{"compound": "Sn₂Ca₁₂SiGeO₄", "space_group": "Pmm2", "method": "HSE06", "mean distance from Si to its 12 nearest neighbours [Å]": 3.351}